{"formula": "trigonal Li₂H₆PtO₆", "sg": "P-3", "case": "Pb_Li, 1 in 6", "xc": "r2SCAN+D3(BJ)", "unit-cell parameter a [Å]": 5.573, "unit-cell parameter c [Å]": 4.477, "average nearest-neighbor distance at the 6-coordinate dopant site [Å]": 2.453, "change in cell volume per atom [%]": 12.47}
{"formula": "tetragonal LaPtAlSi₂", "sg": "I4mm", "case": "Laᵢ⁰, 45-atom cell", "xc": "r2SCAN-L", "DOS near EF (about ±0.4 eV) [states/eV per atom]": 0.366}
{"formula": "tetragonal Ba₂PdCu₃Sb₄", "sg": "P-4m2", "case": "V_Ba⁰, 30-atom cell, from the pure elements", "xc": "HSE06 hybrid DFT", "remark": "doubtful: it includes the strain energy of another functional's geometry", "ΔEf [eV]": 4.10}
{"formula": "triclinic InSe₃", "sg": "P1", "xc": "r2SCAN+D3(BJ)", "calculated Eg [eV]": 0.95}
{"formula": "Mg2CdSe2Te", "sg": "Cm", "case": "Tl substituting for Cd, 1 in 6", "xc": "DFT-LDA", "remark": "doubtful: it includes the strain energy of another functional's geometry", "substitution energy [eV]": 1.08}
{"formula": "orthorhombic CGe₃", "sg": "Pmmn", "xc": "r2SCAN meta-GGA", "enthalpy of formation [eV atom⁻¹]": 0.41}
{"formula": "tetragonal HfGaAl", "sg": "P4/nmm", "case": "Sn_Ga, 1 in 8", "xc": "optB88-vdW", "DOS near EF (about ±0.4 eV) [states/eV per atom]": 0.424}
{"formula": "HfZrB4", "sg": "P6/mmm", "case": "(11-20) surface, 6.3 Å film", "xc": "BEEF-vdW", "remark": "doubtful: it includes the strain energy of another functional's geometry", "surface energy γ [J m⁻²]": 3.66}